{"formula": "Mn2Fe3Cr(PO4)6", "sg": "P1", "xc": "r2SCAN+U", "elastic constant (C24) [GPa]": -10.4, "elastic constant (C25) [GPa]": -1.9, "elastic constant (C26) [GPa]": 26.6, "elastic constant (C34) [GPa]": -11.3, "elastic constant (C35) [GPa]": 14.6, "elastic constant (C36) [GPa]": 10.7}
{"formula": "Cs2UO2Cl4 (cesium uranyl chloride)", "sg": "No. 12", "xc": "r2SCAN+rVV10", "elastic constant (C11) [GPa]": 31.1, "elastic constant (C12) [GPa]": 12.5, "elastic constant (C13) [GPa]": 13.5, "elastic constant (C22) [GPa]": 28.5, "elastic constant (C23) [GPa]": 14.5, "elastic constant (C33) [GPa]": 30.7}